When ordered HgS0.25Se0.25Te0.5 (P3m1) is calculated with PBE, the B0 is 38 GPa.